First-principles data

At the ωB97X-D3(BJ) level, the initial complex formed between ScBr$_{3}$ and CH$_{3}$CH$_{2}$OH in the gas phase before protolytic cleavage to Sc(CH$_{3}$CH$_{2}$O)Br$_{2}$ and HBr (singlet spin state) shows a distance between the Sc and Br atoms whose bond is broken in the reaction of 2.45 Å, a MBO(Sc–Br) for the bond broken during the reaction of 1.02, a distance between the H and O atoms whose bond is broken in the reaction of 0.97 Å, a MBO(H–O) for the bond broken during the reaction of 0.93, a separation of the scandium and oxygen atoms between which the reaction forms a bond of 2.13 Å and a bond order (Mayer) of the Sc–O bond formed on going from reactants to products of 0.37.